Calculated properties

isolated Br⁰–Br⁰ atom pair, lowest electronic state found, classical scattering by the repulsive part of the potential, by centre-of-mass energy
functional: scalar-relativistic ωB97M-V
remark: not checked against measurements
momentum-transfer cross section at 100 eV: 4.50 Å²
momentum-transfer cross section at 300 eV: 2.74 Å²
momentum-transfer cross section at 1000 eV: 1.46 Å²
momentum-transfer cross section at 3000 eV: 0.763 Å²

free pair of neutral osmium and bismuth atoms, lowest electronic state found, classical scattering by the repulsive part of the potential, by centre-of-mass energy
functional: scalar-relativistic ωB97M-V
remark: not checked against measurements
momentum-transfer cross section at 100 eV: 6.12 Å²
momentum-transfer cross section at 300 eV: 4.05 Å²
momentum-transfer cross section at 1000 eV: 2.38 Å²
momentum-transfer cross section at 3000 eV: 1.38 Å²

free pair of neutral gallium and germanium atoms, lowest electronic state found, classical scattering by the repulsive part of the potential, by centre-of-mass energy
functional: scalar-relativistic CCSD(T)
remark: not checked against measurements
momentum-transfer cross section at 100 eV: 3.66 Å²
momentum-transfer cross section at 300 eV: 2.34 Å²

free pair of neutral nitrogen and rubidium atoms, lowest electronic state found, classical scattering by the repulsive part of the potential, by centre-of-mass energy
functional: scalar-relativistic r²SCAN
remark: not checked against measurements
momentum-transfer cross section at 100 eV: 2.57 Å²
momentum-transfer cross section at 300 eV: 1.52 Å²
momentum-transfer cross section at 1000 eV: 0.703 Å²
momentum-transfer cross section at 3000 eV: 0.307 Å²

free pair of neutral gallium and lutetium atoms, lowest electronic state found, classical scattering by the repulsive part of the potential, by centre-of-mass energy
functional: scalar-relativistic MP2
remark: not checked against measurements; less sure, as one determinant describes the pair poorly
momentum-transfer cross section at 100 eV: 4.44 Å²

an isolated pair of neutral Li and Os atoms, lowest electronic state found, classical scattering by the repulsive part of the potential, by centre-of-mass energy
functional: scalar-relativistic LDA
remark: not checked against measurements
momentum-transfer cross section at 100 eV: 2.03 Å²
momentum-transfer cross section at 300 eV: 1.13 Å²
momentum-transfer cross section at 1000 eV: 0.522 Å²
momentum-transfer cross section at 3000 eV: 0.222 Å²

free pair of neutral argon and copper atoms, lowest electronic state found, classical scattering by the repulsive part of the potential, by centre-of-mass energy
functional: scalar-relativistic PBE0
remark: not checked against measurements
momentum-transfer cross section at 100 eV: 3.15 Å²
momentum-transfer cross section at 300 eV: 1.85 Å²
momentum-transfer cross section at 1000 eV: 0.987 Å²
momentum-transfer cross section at 3000 eV: 0.476 Å²

free pair of neutral lithium and krypton atoms, lowest electronic state found, classical scattering by the repulsive part of the potential, by centre-of-mass energy
functional: scalar-relativistic Hartree-Fock
remark: not checked against measurements
momentum-transfer cross section at 100 eV: 2.09 Å²
momentum-transfer cross section at 300 eV: 0.998 Å²
momentum-transfer cross section at 1000 eV: 0.397 Å²
momentum-transfer cross section at 3000 eV: 0.143 Å²

free pair of neutral beryllium and lutetium atoms, lowest electronic state found, classical scattering by the repulsive part of the potential, by centre-of-mass energy
functional: scalar-relativistic r²SCAN
remark: not checked against measurements
momentum-transfer cross section at 100 eV: 2.37 Å²
momentum-transfer cross section at 300 eV: 1.30 Å²
momentum-transfer cross section at 1000 eV: 0.604 Å²
momentum-transfer cross section at 3000 eV: 0.267 Å²

free pair of neutral sodium and tungsten atoms, lowest electronic state found, classical scattering by the repulsive part of the potential, by centre-of-mass energy
functional: scalar-relativistic ωB97M-V
remark: not checked against measurements
momentum-transfer cross section at 100 eV: 3.64 Å²
momentum-transfer cross section at 300 eV: 2.11 Å²
momentum-transfer cross section at 1000 eV: 1.09 Å²
momentum-transfer cross section at 3000 eV: 0.547 Å²

free pair of neutral tantalum and gold atoms, lowest electronic state found, classical scattering by the repulsive part of the potential, by centre-of-mass energy
functional: scalar-relativistic Hartree-Fock
remark: not checked against measurements
momentum-transfer cross section at 100 eV: 5.48 Å²
momentum-transfer cross section at 300 eV: 3.65 Å²
momentum-transfer cross section at 1000 eV: 2.20 Å²
momentum-transfer cross section at 3000 eV: 1.30 Å²

free pair of neutral beryllium and chromium atoms, lowest electronic state found, classical scattering by the repulsive part of the potential, by centre-of-mass energy
functional: scalar-relativistic PBE0
remark: not checked against measurements
momentum-transfer cross section at 100 eV: 1.70 Å²
momentum-transfer cross section at 300 eV: 0.892 Å²
momentum-transfer cross section at 1000 eV: 0.364 Å²
momentum-transfer cross section at 3000 eV: 0.141 Å²

an isolated pair of neutral Ne and Fe atoms, lowest electronic state found, classical scattering by the repulsive part of the potential, by centre-of-mass energy
functional: scalar-relativistic Hartree-Fock
remark: not checked against measurements
momentum-transfer cross section at 100 eV: 2.64 Å²
momentum-transfer cross section at 300 eV: 1.41 Å²
momentum-transfer cross section at 1000 eV: 0.661 Å²
momentum-transfer cross section at 3000 eV: 0.302 Å²

an isolated pair of neutral Cr and Rh atoms, lowest electronic state found, classical scattering by the repulsive part of the potential, by centre-of-mass energy
functional: scalar-relativistic r²SCAN
remark: not checked against measurements
momentum-transfer cross section at 100 eV: 3.66 Å²
momentum-transfer cross section at 300 eV: 2.38 Å²
momentum-transfer cross section at 1000 eV: 1.36 Å²
momentum-transfer cross section at 3000 eV: 0.716 Å²

free pair of neutral selenium and lutetium atoms, lowest electronic state found, classical scattering by the repulsive part of the potential, by centre-of-mass energy
functional: scalar-relativistic Hartree-Fock
remark: not checked against measurements
momentum-transfer cross section at 100 eV: 4.86 Å²
momentum-transfer cross section at 300 eV: 3.04 Å²
momentum-transfer cross section at 1000 eV: 1.70 Å²
momentum-transfer cross section at 3000 eV: 0.950 Å²

free pair of neutral phosphorus and cobalt atoms, lowest electronic state found, classical scattering by the repulsive part of the potential, by centre-of-mass energy
functional: scalar-relativistic PBE0
remark: not checked against measurements
momentum-transfer cross section at 100 eV: 2.83 Å²
momentum-transfer cross section at 300 eV: 1.74 Å²
momentum-transfer cross section at 1000 eV: 0.881 Å²
momentum-transfer cross section at 3000 eV: 0.410 Å²

free pair of neutral zinc and palladium atoms, lowest electronic state found, classical scattering by the repulsive part of the potential, by centre-of-mass energy
functional: scalar-relativistic CCSD(T)
remark: not checked against measurements
momentum-transfer cross section at 100 eV: 4.26 Å²
momentum-transfer cross section at 300 eV: 2.68 Å²
momentum-transfer cross section at 1000 eV: 1.45 Å²

free pair of neutral copper and arsenic atoms, lowest electronic state found, classical scattering by the repulsive part of the potential, by centre-of-mass energy
functional: scalar-relativistic CCSD(T)
remark: not checked against measurements
momentum-transfer cross section at 100 eV: 3.59 Å²
momentum-transfer cross section at 300 eV: 2.31 Å²

free pair of neutral tellurium and lanthanum atoms, lowest electronic state found, classical scattering by the repulsive part of the potential, by centre-of-mass energy
functional: scalar-relativistic MP2
remark: not checked against measurements; less sure, as one determinant describes the pair poorly
momentum-transfer cross section at 100 eV: 6.47 Å²
momentum-transfer cross section at 300 eV: 3.98 Å²
momentum-transfer cross section at 1000 eV: 2.17 Å²
momentum-transfer cross section at 3000 eV: 1.15 Å²

isolated Tl⁰–Tl⁰ atom pair, lowest electronic state found, classical scattering by the repulsive part of the potential, by centre-of-mass energy
functional: scalar-relativistic Hartree-Fock
remark: not checked against measurements
momentum-transfer cross section at 100 eV: 6.38 Å²
momentum-transfer cross section at 300 eV: 4.26 Å²
momentum-transfer cross section at 1000 eV: 2.49 Å²
momentum-transfer cross section at 3000 eV: 1.43 Å²

free pair of neutral scandium and silver atoms, lowest electronic state found, classical scattering by the repulsive part of the potential, by centre-of-mass energy
functional: scalar-relativistic Hartree-Fock
remark: not checked against measurements
momentum-transfer cross section at 100 eV: 4.13 Å²
momentum-transfer cross section at 300 eV: 2.50 Å²
momentum-transfer cross section at 1000 eV: 1.37 Å²
momentum-transfer cross section at 3000 eV: 0.698 Å²

an isolated pair of neutral Sc and Pt atoms, lowest electronic state found, classical scattering by the repulsive part of the potential, by centre-of-mass energy
functional: scalar-relativistic MP2
remark: not checked against measurements; far from CCSD(T), as second order isn't enough
momentum-transfer cross section at 100 eV: 4.12 Å²

free pair of neutral palladium and tantalum atoms, lowest electronic state found, classical scattering by the repulsive part of the potential, by centre-of-mass energy
functional: scalar-relativistic Hartree-Fock
remark: not checked against measurements
momentum-transfer cross section at 100 eV: 4.89 Å²
momentum-transfer cross section at 300 eV: 3.27 Å²
momentum-transfer cross section at 1000 eV: 1.95 Å²
momentum-transfer cross section at 3000 eV: 1.11 Å²

free pair of neutral magnesium and vanadium atoms, lowest electronic state found, classical scattering by the repulsive part of the potential, by centre-of-mass energy
functional: scalar-relativistic LDA
remark: not checked against measurements
momentum-transfer cross section at 100 eV: 2.99 Å²
momentum-transfer cross section at 300 eV: 1.62 Å²
momentum-transfer cross section at 1000 eV: 0.725 Å²
momentum-transfer cross section at 3000 eV: 0.326 Å²